Relaxed structures from a DFT study of the reaction RuCp2* + O* → Ru(cyclo[CCHCHCHCH])(Cp)* + OH* on Ru(10-15) precovered with 8.9 O per nm²

They can include metastable forms and reference structures, such as a clean host or a free molecule. Learned potentials proposed many of the starting structures, and made any amorphous part.

A slab (O15Ru100), relaxed in rev-vdW-DF2 with the first 50 atoms held:
115
Lattice="14.2115 0 0 -6.4626 11.9131 0 0 0 25" pbc="T T F"
Ru 7.378 0.919 6
Ru 6.086 3.301 6
Ru 4.793 5.684 6
Ru 3.501 8.067 6
Ru 2.208 10.449 6
Ru 0.273 0.148 6.134
Ru -1.02 2.53 6.134
Ru -2.312 4.913 6.134
Ru -3.605 7.296 6.134
Ru -4.897 9.678 6.134
Ru 4.793 1.058 6.803
Ru 3.501 3.441 6.803
Ru 2.208 5.824 6.803
Ru 0.916 8.206 6.803
Ru -0.377 10.589 6.803
Ru 11.899 0.287 6.937
Ru 10.607 2.67 6.937
Ru 9.314 5.053 6.937
Ru 8.022 7.435 6.937
Ru 6.729 9.818 6.937
Ru 2.208 1.198 7.607
Ru 0.916 3.581 7.607
Ru -0.377 5.963 7.607
Ru -1.669 8.346 7.607
Ru -2.962 10.729 7.607
Ru 9.314 0.427 7.741
Ru 8.022 2.81 7.741
Ru 6.729 5.192 7.741
Ru 5.437 7.575 7.741
Ru 4.144 9.957 7.741
Ru -0.377 1.338 8.411
Ru -1.669 3.72 8.411
Ru -2.962 6.103 8.411
Ru -4.254 8.485 8.411
Ru -5.547 10.868 8.411
Ru 6.729 0.567 8.544
Ru 5.437 2.949 8.544
Ru 4.144 5.332 8.544
Ru 2.852 7.714 8.544
Ru 1.559 10.097 8.544
Ru 11.25 1.477 9.214
Ru 9.957 3.86 9.214
Ru 8.665 6.242 9.214
Ru 7.372 8.625 9.214
Ru 6.08 11.008 9.214
Ru 4.144 0.706 9.348
Ru 2.852 3.089 9.348
Ru 1.559 5.471 9.348
Ru 0.267 7.854 9.348
Ru -1.026 10.237 9.348
Ru 8.675 1.615 9.985
Ru 7.383 4.002 10
Ru 6.09 6.38 9.989
Ru 4.805 8.775 10.028
Ru 3.5 11.154 9.997
Ru 1.539 0.85 10.122
Ru -1.026 5.61 10.143
Ru -3.619 10.353 10.106
Ru 0.264 3.216 10.171
Ru -2.3 8.014 10.177
Ru 6.072 1.738 10.828
Ru 4.758 4.118 10.827
Ru 3.466 6.505 10.818
Ru 2.176 8.901 10.81
Ru 0.897 11.292 10.774
Ru 13.163 0.973 10.896
Ru 11.874 3.359 10.916
Ru 10.567 5.738 10.903
Ru 9.27 8.113 10.883
Ru 8 10.505 10.952
Ru 0.94 6.687 11.635
Ru 10.593 1.149 11.722
Ru 3.533 1.921 11.66
Ru 9.29 3.492 11.725
Ru 2.257 4.307 11.674
Ru 8.034 5.863 11.712
Ru -0.399 9.046 11.74
Ru -1.648 11.428 11.652
Ru 6.766 8.23 11.797
Ru 5.422 10.692 11.795
Ru -1.767 6.808 12.432
Ru -4.275 11.55 12.39
Ru 8.052 1.285 12.453
Ru 0.867 1.936 12.539
Ru 6.741 3.642 12.451
Ru -0.445 4.381 12.506
Ru 5.422 6.115 12.467
Ru -3.074 9.139 12.466
Ru 2.88 10.761 12.529
Ru 4.267 8.45 12.591
Ru 9.898 6.946 13.143
Ru 12.493 2.112 13.155
Ru 11.157 4.507 13.15
Ru 8.592 9.392 13.239
Ru 0.432 10.99 13.245
Ru 7.382 11.616 13.217
O 2.589 1.345 13.331
Ru 5.658 1.4 13.323
O 1.26 3.757 13.304
O -0.091 6.199 13.269
O -2.618 10.87 13.318
Ru 4.325 3.948 13.415
Ru 2.973 6.292 13.403
Ru 1.625 8.611 13.374
O 5.888 7.73 13.576
O 4.48 10.248 13.56
O -0.255 9.214 13.79
O -2.779 6.209 14.133
O -0.195 1.421 14.224
O -1.53 3.798 14.168
O -4.039 8.614 14.186
O 5.046 2.553 14.605
O 7.796 10.398 14.634
O 3.616 5.073 14.74
O 2.092 7.429 14.719
